* Ga(OH)2F [C2]: r²SCAN electrons' distance to the next band at their edge 4.77 eV, holes' least distance to the next band, among the states near their edge 0.13 eV, hole mass in the lightest direction 4.75 mₑ, hole mass in the heaviest direction 6.42 mₑ, distance from the holes' edge to the other spin's 0.00 eV, holes' distance to the next band at their edge 0.35 eV
* NaLi5MgTe4 [Cmcm]: r2SCAN+rVV10 electrons' distance to the next band at their edge 0.41 eV, holes' least distance to the next band, among the states near their edge 0.00 eV, hole mass in the lightest direction 0.77 mₑ, hole mass in the heaviest direction 1.76 mₑ, distance from the holes' edge to the other spin's 0.00 eV, holes' distance to the next band at their edge 0.00 eV
* SrCrF4 [I4/mcm]: r2SCAN+rVV10 electrons' distance to the next band at their edge 1.44 eV, holes' least distance to the next band, among the states near their edge 0.00 eV, hole mass in the lightest direction 18.07 mₑ, hole mass in the heaviest direction 45.38 mₑ, holes' distance to the next band at their edge 0.12 eV
* rhombohedral InGa3B4O12 [R32, rhombohedral]: r2SCAN+rVV10 electrons' distance to the next band at their edge 3.75 eV, holes' least distance to the next band, among the states near their edge 0.11 eV, hole mass in the lightest direction 3.89 mₑ, hole mass in the heaviest direction 15.79 mₑ, distance from the holes' edge to the other spin's 0.00 eV, holes' distance to the next band at their edge 0.32 eV